Calculated properties

When the (1 0 0) face of Ti2Co2Cu (space group P4/mbm) (10.0 Å thick layer) is calculated with DFT-LDA, the density of states within about 0.2 eV of the Fermi energy is 0.962 states/eV per atom. We ran HSE06 hybrid DFT on the (1 1 0) face of ordered Nb2W2.5Mo0.5 (space group P4/mmm) (9.0 Å thick layer) (remark: doubtful) and found that its density of states within about 0.2 eV of the Fermi energy is 0.550 states/eV per atom. We ran DFT (PBEsol) on the (11-20) face of SrLaZn2Si2 (space group P-3m1) (4.2 Å thick layer) and found that its density of states within about 0.2 eV of the Fermi energy is 0.997 states/eV per atom. We ran DFT (PBEsol) on Rh3In4 (space group R-3m) and found that its density of states within about 0.2 eV of the Fermi energy is 0.499 states/eV per atom, its Hill shear modulus is 54.57 GPa, its VRH-averaged elastic modulus E is 145.0 GPa, its stiffness matrix element C11 is 225.2 GPa, its stiffness matrix element C12 is 111.8 GPa and its stiffness matrix element C13 is 93.49 GPa. When the (0 0 1) face of ordered LaP0.2Sb0.8 (space group I4/mmm) (15.9 Å thick layer) is calculated with DFT (PBEsol), the density of states within about 0.2 eV of the Fermi energy is 0.134 states/eV per atom. We ran DFT-LDA on OsAl (space group Pm-3m) and found that its density of states within about 0.2 eV of the Fermi energy is 0.614 states/eV per atom and its mean Fermi speed is 7.308 10⁵ m/s. We ran r2SCAN meta-GGA on a (110) film of IrCoAl2 (about 10 Å thick) and found that its density of states within about 0.2 eV of the Fermi energy is 0.360 states/eV per atom, its spin polarisation near the Fermi level is -26.33 % and its maximum local spin moment is 1.172 Bohr magnetons. We ran DFT (PBEsol) on the (1 1 0) face of TaPdZn2 (space group P4/mmm) (6.1 Å thick layer) (remark: doubtful: the k-mesh, or the interpolation on it, may be too coarse) and found that its density of states within about 0.2 eV of the Fermi energy is 0.789 states/eV per atom. When the (11-20) surface of Ti6GaC (space group R-3) (3.9 Å film) is calculated with DFT (PBEsol), the density of states within about 0.2 eV of the Fermi energy is 1.235 states/eV per atom. When MgTm (space group Pm-3m) is calculated with rev-vdW-DF2+U, the density of states within about 0.2 eV of the Fermi energy is 4.047 states/eV per atom, the mean Fermi speed is 0.935 10⁵ m/s, the spin polarisation near the Fermi level is -78.48 % and the maximum local spin moment is 1.335 Bohr magnetons. When the (1 1 0) face of Rb2TcBr2I4 (space group C2/m) (12.3 Å thick layer) is calculated with r2SCAN meta-GGA, the density of states within about 0.2 eV of the Fermi energy is 1.410 states/eV per atom. When CaLa4Y (space group P4/mmm) is calculated with HSEsol, the density of states within about 0.2 eV of the Fermi energy is 1.116 states/eV per atom. When the (1 1 0) face of TaFe (space group Pm-3m) (8.6 Å thick layer) is calculated with HISS, the density of states within about 0.2 eV of the Fermi energy is 0.480 states/eV per atom, the spin polarisation near the Fermi level is 18.23 % and the maximum local spin moment is 2.411 Bohr magnetons. We ran r2SCAN meta-GGA on the (1 1 0) face of RuPtZnAl (space group F-43m) (8.5 Å thick layer) (remark: doubtful) and found that its density of states within about 0.2 eV of the Fermi energy is 0.596 states/eV per atom. We ran HSE06 hybrid DFT on the (1 0 0) face of Ba3Pd7In2 (space group C2/m) (9.4 Å thick layer) and found that its density of states within about 0.2 eV of the Fermi energy is 0.370 states/eV per atom. When Co3Cu4 (space group Imm2) is calculated with r²SCAN+rVV10, the density of states within about 0.2 eV of the Fermi energy is 0.646 states/eV per atom, the spin polarisation near the Fermi level is -59.47 % and the maximum local spin moment is 1.944 Bohr magnetons.